Simulation summary

* rhombohedral HfMo<sub>4</sub>C<sub>5</sub> [R-3m, no. 166]: DFT (PBEsol) shear modulus 218 GPa, modulus of elasticity 540 GPa
* monoclinic PdAs<sub>4</sub> [P2<sub>1</sub>/c, no. 14]: r2SCAN meta-GGA shear modulus 33 GPa, modulus of elasticity 87 GPa
* monoclinic FeCoRu<sub>2</sub>As<sub>8</sub> [P2/m, no. 10]: r2SCAN meta-GGA shear modulus 114 GPa, modulus of elasticity 272 GPa
* orthorhombic BiMoO<sub>4</sub> [Pna2<sub>1</sub>, no. 33]: r²SCAN+U shear modulus 51 GPa, modulus of elasticity 128 GPa
* orthorhombic Mn<sub>4</sub>Fe<sub>3</sub>S<sub>7</sub> [Pmmn, no. 59]: r2SCAN meta-GGA shear modulus 15 GPa, modulus of elasticity 37 GPa
* cubic Co<sub>4</sub>BeSi<sub>8</sub> [Pm-3m, no. 221]: r2SCAN meta-GGA shear modulus 75 GPa, modulus of elasticity 200 GPa
* NaGaSn [P63mc]: r²SCAN+rVV10 shear modulus 33 GPa, modulus of elasticity 78 GPa
* Al2BiP [I-42d]: r²SCAN+rVV10 shear modulus 37 GPa, modulus of elasticity 94 GPa